ordered Ta0.4Nb0.6N (P-6m2) / PBE / density of states within about 0.4 eV of the Fermi energy 0.098 states/eV per atom
FeB-type HfSi (Pnma), (100) surface, 10.2 Å film / rev-vdW-DF2 (remark: doubtful: it includes the strain energy of another functional's geometry) / surface energy γ 2.75 J/m^2
Al2CS (P3m1) / PET-MAD-S 1.6+D3(BJ) (machine-learned potential) / E_f -0.63 eV/atom
LiSbS3 (R3c), neutral S_i, 30-atom supercell, elemental reference states / PBEsol / formation energy 0.04 eV
ordered AlSe0.5S0.5 (P3m1), freestanding sheet, 1L nanosheet / HSE06@PBE / computed energy band gap 2.86 eV
ordered Ge0.5Si0.5O2(001) (P21/c), 9.4 Å thick film / PBE0@PBE / computed smallest direct gap 5.147 eV
Mg3CaSe4 (Pm-3m) / LDA / effective mass of electrons 0.27 m_e
aluminium monoxycarbide(11-20) (P-6m2), 8.7 Å thick film / PBE / computed smallest direct gap 2.401 eV
GaIn2As3 (I-4m2), neutral As_i, 30-atom supercell, elemental reference states / PBE (remark: doubtful: it includes the strain energy of another functional's geometry) / formation energy 2.94 eV
Sn2SiGeO8 (Immm) / r2SCAN / average nearest-neighbor distance around Si (CN = 6) 1.828 Å
Sn2La (Cmmm) / PBEsol / density of states within about 0.2 eV of the Fermi energy 0.523 states/eV per atom
fluorite-type PtGa2 (Fm-3m) / LDA (remark: doubtful) / density of states within about 0.4 eV of the Fermi energy 0.448 states/eV per atom